Calculated properties

clean monoclinic HfO2(-111) surface, recoil ejection of O from the surface, kick 25° from the outward normal at a random open azimuth to the O atom, which has 2 O-Hf bonds to the surface and is outermost, 1.31 nm² cell at 0 K | r2SCAN+rVV10 on r2SCAN geometries (remark: not checked against measurements) | energy cost of removing a neutral oxygen atom with all atomic positions fixed 9.91 eV
fluorine-modified silicon (100) (starting surface: clean, p(2×2) asymmetric dimers, amount added: 1.7 atoms/nm²), recoil ejection of SiF from the surface, center-of-mass impulse on SiF along the outward normal, with its Si atom 1.51 Å below the highest atom and 3 Si-Si bonds to the substrate, cell area 1.18 nm², T = 0 K | r²SCAN (remark: this method missed its lab check on differences between elements' cohesive energies) | unrelaxed binding energy of SiF (cost of removal as a neutral unit, all atoms fixed) 6.03 eV
bare α-Al2O3(0001), recoil ejection of Al from the surface, kick 25° from the outward normal at a random open azimuth to the Al atom, which has 3 Al-O bonds to the surface and is outermost, 1.37 nm² cell at 0 K | HSE06 on r2SCAN geometries (remark: not checked against measurements) | energy cost of removing a neutral aluminum atom with all atomic positions fixed 14.15 eV
rearranged form of amorphous SiO2 with F, recoil ejection of O from the surface, kick along the outward normal to the O atom, which has 2 O-Si bonds to the surface and lies 0.80 Å below the highest atom, 1.45 nm² cell at 0 K | r²SCAN (remark: not checked against measurements; a learned potential made the glass) | energy cost of removing a neutral oxygen atom with all atomic positions fixed 9.45 eV
β-Si3N4(0001) with 6.0 NH2 and 6.0 NH per nm², recoil ejection of NH2 from the surface, kick along the outward normal to the group NH2 as a whole, which has 1 N-Si bond to the surface and whose N lies 0.86 Å below the highest atom, 1.50 nm² cell at 0 K | HSE06 on r2SCAN geometries (remark: not checked against measurements) | unrelaxed binding energy of NH2 (cost of removal as a neutral unit, all atoms fixed) 4.82 eV
p(2×2) buckled-dimer model of the bare Si0.5Ge0.5(100) surface, recoil ejection of Si from the surface, kick 25° from the outward normal at a random open azimuth to the Si atom, which has 3 Si-Ge bonds to the surface and lies 0.88 Å below the highest atom, 1.22 nm² cell at 0 K | r²SCAN (remark: not checked against measurements) | energy cost of removing a neutral silicon atom with all atomic positions fixed 5.94 eV
initially clean W(110) surface with O at a coverage of 7.1 × 10¹⁴ cm⁻², recoil ejection of O from the surface, oxygen at the very top of the slab, attached through 3 O–W bonds, recoiling perpendicularly outward, 0 K, 0.85 nm² cell | r2SCAN+rVV10 on r2SCAN geometries (remark: the same calculation in r2SCAN missed its lab check on differences between elements' cohesive energies) | energy cost of removing a neutral oxygen atom with all atomic positions fixed 7.47 eV
clean TiN(100) surface after addition of 2.8 F/nm², recoil ejection of F from the surface, PKA: outermost F with 1 F–Ti bond to the surface, direction: outward normal, cell: 0.71 nm², temperature: 0 K | RPBE on r2SCAN geometries (remark: not checked against measurements) | energy cost of removing a neutral fluorine atom with all atomic positions fixed 5.75 eV